Simulation summary

C$_{22}$H$_{30}$CuN$_{4}$O$_{14}$S$_{2}$ in P$\bar{1}$ | r2SCAN+rVV10 | calculated E$_{gap}$: 1.82 eV
Sc$_{6}$C$_{2}$SeS$_{3}$ in C2/m | r²SCAN | DOS(E$_{F}$): 0.33 per eV per atom
PbSn$_{3}$S$_{4}$ in Pm | HSE06 | calculated direct band gap: 1.15 eV | calculated band gap in the presence of spin-orbit coupling: 0.72 eV | calculated direct band gap with SOC: 1.02 eV
C14H19NO4S in P21 | r2SCAN+rVV10 | carbon 2p occupation number per atom: 2.7 | VBM-referenced center of mass of the occupied C 2p partial DOS: -4.83 eV | hydrogen 1s occupation number per atom: 0.6 | VBM-referenced center of mass of the occupied H 1s partial DOS: -5.28 eV | oxygen 2p occupation number per atom: 4.5 | VBM-referenced center of mass of the occupied O 2p partial DOS: -3.86 eV